First-principles data

Crystal  Space group  System  observed  Theory  VBM depth below vacuum [eV]
anatase TiO2  I41/amd  (110) surface, 4.0 Å film  TiO2 (anatase, I41/amd): ionisation energy = 7.3 eV (valence band maximum relative to vacuum)  DFT-LDA  6.26
Na2Cu2ZrS4(010) surface  C2/m, No. 12  film thickness 5.5 Å  -  HSE06 hybrid DFT  4.46
Ba2InO3Cl(100) surface  P4/nmm, No. 129  film thickness 8.4 Å  -  vdW-DF  4.64
RhTeBr  P21/m, No. 11  2D form, layer count 1  -  r²SCAN+rVV10  6.07
NaH2I  P21/m, No. 11  2D form, 3L  -  N12  5.64
Mg2GeSiN4(010) surface  Pmn21, No. 31  film thickness 11.4 Å  -  DFT (PBEsol)  4.43
K4OBr2  I4/mmm  (100) surface, 7.7 Å film  -  HSEsol+SOC  3.45
CaAgF3(11-20) surface  R3c, No. 161  film thickness 8.9 Å  -  DFT (PBEsol)  5.81
Pb4AsI5(100) surface  C2/m, No. 12  film thickness 9.6 Å  -  DFT (PBEsol)  4.82
CuSO4  -  2D form  -  HSE06 hybrid DFT  9.07
scheelite-type LuVO4  I41/a  (101) surface, 13.5 Å film  -  HSE06 hybrid DFT  7.08
Al4AsSb3(11-20) surface  P3m1, No. 156  film thickness 4.3 Å  -  DFT (PBEsol)  5.43
12H polytype of CdI2  P-3m1, No. 164  2D form, layer count 1  -  r²SCAN+D4  6.67
Bi3SbSe6(010) surface  P21/m, No. 11  film thickness 8.2 Å  -  r2SCAN meta-GGA  5.39
Cu2SiSeTe2  Cmc21  (010) surface, 10.5 Å film  -  WC  4.69
Rb2ZrBr6  -  (111) slab, ca. 12 Å thick, in the ordered crystal's own setting, outermost Rb sites occupied by Tl  -  DFT (PBEsol)  6.79